Computed values

ωB97M-V/SMD//B3LYP-D4 predicts that the wet-etch step in which aqueous HF2⁻ and NH4⁺ together break the Ge-Si bond of the SiGe model Ge(SiH3)(OH)2-SiH3 (3 further explicit waters, etchant at 1 mol/L, its parts already together, associative path) (remark: this method missed its lab check) has an electronic energy of the pre-reaction complex with respect to the separated reactants of -52.7 kJ/mol, an electronic energy change from the separated reactants to the first transition state (forming the Ge-F bond) of -9.9 kJ/mol, an electronic energy of adduct IM1 with respect to the separated reactants of -26.0 kJ/mol, a TS2 electronic energy (Ge-Si bond breaks, vs. free reactants) of 79.6 kJ/mol, a relative electronic energy of the second intermediate (bond cleaved, new group at the center, separated reactants set to zero) of 75.5 kJ/mol and an electronic energy of TS3 (H transfer) relative to the separated reactants of 90.4 kJ/mol.
r²SCAN predicts that an O atom (bonded to 3 In and 1 Zn; 2.93 Å from the defect) at interstitial H (charge -1; as H on metal; nearest metals In at 1.8 Å, In at 2.0 Å, Zn at 3.0 Å, Zn at 3.0 Å and Zn at 3.2 Å) in In-Ga-Zn oxide (amorphous, 1:1:4 metal atomic ratio) (remark: not checked against measurements; a learned potential made the glass; usually not the lowest form at this charge; includes a lasting rearrangement of the glass; without the cell's charged background, about 0.2 eV higher per unit of positive charge; with the core hole its sign may differ) has an initial-state O 1s core-level binding energy shift relative to the O average in the defect-free film of -0.29 eV and an O 1s binding energy shift in the initial-state approximation, relative to the same atom without the defect of 0.02 eV.
rev-vdW-DF2 predicts that subsurface H (interstitial) at stepped Ir(211) (1.4 H atoms/nm², most stable site 2.15 to 4.3 Å deep) (remark: this method missed its lab check on pure metals) has an absorption energy per H atom with respect to H2 gas (negative when exothermic) of 1.04 eV and a ΔE relative to on-surface H of 1.80 eV.
r²SCAN+rVV10//rev-vdW-DF2 predicts that the splitting of Mo(OH)Cl4* into MoCl4* and OH* on the Mo3Si(110) surface with silicon as the outermost layer (remark: the same calculation in rev-vdW-DF2 missed its lab check) has an activation energy from the adsorbed reactant of 0.41 eV.